Computed values

With MACE-MPA-0+D3(BJ) (machine-learned potential), we obtain for the (010) surface of rubidium lithium cadmium oxide (RbLiCd<sub>3</sub>O<sub>4</sub>) (Cm, #8) (7.3 Å thick layer) a γ<sub>surf</sub> of 0.94 J m⁻².
Calculations on the (11-20) surface of CsLiHgF6 (P312) (5.5 Å film) with DFT-PBEsol (remark: doubtful: the cells may differ in a second way, such as a distortion that only some of them made, so their differences needn't come from the stated change) yield a γ<sub>surf</sub> of 0.12 J m⁻².
With HISS, we obtain for a Li<sub>2</sub>GeF<sub>6</sub>(001) slab (P4<sub>2</sub>/mnm, #136) (8.8 Å thick layer) (remark: doubtful: it includes the strain energy of another functional's geometry) a γ<sub>surf</sub> of 0.28 J m⁻².
With DFT-PBEsol, we obtain for the (100) surface of lanthanum rhodium phosphide (LaRh<sub>2</sub>P<sub>2</sub>) (I4/mmm, #139) (4.1 Å thick layer) a γ<sub>surf</sub> of 1.64 J m⁻².
With HSE12, we obtain for the (001) surface of vanadium titanium oxide (V<sub>2</sub>TiO<sub>5</sub>) (Cmcm, #63) (14.6 Å thick layer) (remark: doubtful: it includes the strain energy of another functional's geometry) a γ<sub>surf</sub> of 1.22 J m⁻².
With DFT (r2SCAN), we obtain for the (111) surface of titanium aluminum carbide (Ti<sub>6</sub>Al<sub>2</sub>C) (Fm-3m, #225) (4.7 Å thick layer) (remark: doubtful: it includes the strain energy of another functional's geometry) a γ<sub>surf</sub> of 1.89 J m⁻².
With DFT (r2SCAN), we obtain for the (11-20) surface of titanium molybdenum aluminum carbide (TiMoAlC) (P6<sub>3</sub>mc, #186) (6.0 Å thick layer) a γ<sub>surf</sub> of 2.68 J m⁻².
Calculations on the (001) surface of calcium lanthanum nitride (CaLa<sub>4</sub>N<sub>4</sub>) (I4/m, #87) (10.5 Å thick layer) with hybrid DFT (HSE06) (remark: doubtful: it includes the strain energy of another functional's geometry) yield a γ<sub>surf</sub> of 0.41 J m⁻².
Calculations on the (11-20) surface of yttrium gallium germanide (YGaGe) (P3m1, #156) (6.2 Å thick layer) with r2SCAN+D3(BJ)-ATM (remark: doubtful: the cells may differ in a second way, such as a distortion that only some of them made, so their differences needn't come from the stated change) yield a γ<sub>surf</sub> of 1.13 J m⁻².
Calculations on the (110) surface of Sr-La-Ag compound SrLa<sub>2</sub>Ag (P4mm, #99) (10.6 Å thick layer) with DFT (r2SCAN) yield a γ<sub>surf</sub> of 0.61 J m⁻².
Calculations on the (100) surface of CaPt2Ga2 (P4/nmm) (4.1 Å film) with HISS+SOC (remark: doubtful: it includes the strain energy of another functional's geometry) yield a γ<sub>surf</sub> of 1.11 J m⁻².
Calculations on the (110) surface of Nb-W-Mo compound NbWMo<sub>2</sub> (F-43m, #216) (6.7 Å thick layer) with DFT (r2SCAN) yield a γ<sub>surf</sub> of 3.16 J m⁻².
Calculations on a LaSeCl(100) slab (Pnma, #62) (15.0 Å thick layer) with DFT (r2SCAN) yield a γ<sub>surf</sub> of 0.72 J m⁻².
Calculations on the (100) surface of zirconium tantalum silicide (ZrTaSi) (P4/nmm, #129) (9.5 Å thick layer) with DFT (r2SCAN) yield a γ<sub>surf</sub> of 2.57 J m⁻².
Calculations on the (0001) surface of yttrium palladium boride (Y<sub>2</sub>Pd<sub>6</sub>B) (R-3m, #166) (18.5 Å thick layer) with HSE12s (remark: doubtful: it includes the strain energy of another functional's geometry) yield a γ<sub>surf</sub> of 1.32 J m⁻².
With hybrid DFT (HSE06), we obtain for the (101) surface of lanthanum antimonide (La<sub>2</sub>Sb) (P4/nmm, #129) (4.1 Å thick layer) (remark: doubtful: it includes the strain energy of another functional's geometry) a γ<sub>surf</sub> of 0.94 J m⁻².
With DFT-PBEsol, we obtain for the (110) surface of Y3Ru2Au (P4/mmm) (4.8 Å film) a γ<sub>surf</sub> of 1.28 J m⁻².
With hybrid DFT (HSE06), we obtain for the (11-20) surface of Mg-La-Zn-Sn compound Mg<sub>2</sub>LaZn<sub>2</sub>Sn<sub>2</sub> (R-3m, #166) (7.0 Å thick layer) (remark: doubtful: it includes the strain energy of another functional's geometry) a γ<sub>surf</sub> of 0.63 J m⁻².
Calculations on the (100) surface of AgCu7 (I4/mmm) (5.5 Å film) with DFT-PBEsol yield a γ<sub>surf</sub> of 1.68 J m⁻².
With hybrid DFT (HSE06), we obtain for the (11-20) surface of lanthanum zinc platinum oxide (La<sub>2</sub>ZnPtO<sub>6</sub>) (R-3, #148) (11.4 Å thick layer) a γ<sub>surf</sub> of 1.24 J m⁻².
Calculations on the (001) surface of TaNb2W8 (C2/m) (20.6 Å film) with vdW-DF-cx (remark: doubtful: it includes the strain energy of another functional's geometry) yield a γ<sub>surf</sub> of 4.07 J m⁻².
With HSEsol, we obtain for the (100) surface of AuCu2Zn (I-4m2) (7.5 Å film) (remark: doubtful: it includes the strain energy of another functional's geometry) a γ<sub>surf</sub> of 1.44 J m⁻².
With optB88-vdW, we obtain for the (100) surface of titanium tantalum silicide (TiTa<sub>2</sub>Si<sub>2</sub>) (P4/mbm, #127) (9.9 Å thick layer) (remark: doubtful: it includes the strain energy of another functional's geometry) a γ<sub>surf</sub> of 2.90 J m⁻².
With DFT (r2SCAN), we obtain for a Sr<sub>2</sub>ZnPAs(100) slab (Cmc2<sub>1</sub>, #36) (8.4 Å thick layer) a γ<sub>surf</sub> of 0.91 J m⁻².
Calculations on the (11-20) surface of Ru-Rh compound Ru<sub>5</sub>Rh (P-6m2, #187) (4.0 Å thick layer) with DFT (r2SCAN) yield a γ<sub>surf</sub> of 3.26 J m⁻².
Calculations on the (100) surface of Mg-Pd-Au compound MgPdAu<sub>6</sub> (I4/mmm, #139) (6.0 Å thick layer) with hybrid DFT (HSE06) (remark: doubtful: it includes the strain energy of another functional's geometry) yield a γ<sub>surf</sub> of 1.13 J m⁻².
With DFT (LDA), we obtain for the (11-20) surface of Ba-Pd-Ni-Ga compound BaPdNiGa (R3m, #160) (6.4 Å thick layer) (remark: doubtful: it includes the strain energy of another functional's geometry) a γ<sub>surf</sub> of 1.23 J m⁻².
Calculations on the (100) surface of yttrium zirconium arsenide (YZrAs) (I4/mmm, #139) (4.0 Å thick layer) with HISS (remark: doubtful: it includes the strain energy of another functional's geometry) yield a γ<sub>surf</sub> of 1.48 J m⁻².
With MACE-MPA-0 (machine-learned potential), we obtain for the (100) surface of strontium lanthanum nickel oxide (SrLaNiO<sub>4</sub>) (I4mm, #107) (9.5 Å thick layer) a γ<sub>surf</sub> of 1.09 J m⁻².
With DFT (r2SCAN), we obtain for a K2NiF4-type Ba<sub>2</sub>SnO<sub>4</sub>(100) slab (8.3 Å thick layer) a γ<sub>surf</sub> of 0.94 J m⁻².
Calculations on a BaScAgS<sub>2</sub>Se(110) slab (Cmcm, #63) (11.5 Å thick layer) with vdW-DF-C09 (remark: doubtful: it includes the strain energy of another functional's geometry) yield a γ<sub>surf</sub> of 0.74 J m⁻².
Calculations on the (10-10) surface of Zr2RuGa3 (P63/mmc) (13.5 Å film) with r2SCAN+SOC (remark: doubtful: it includes the strain energy of another functional's geometry) yield a γ<sub>surf</sub> of 1.58 J m⁻².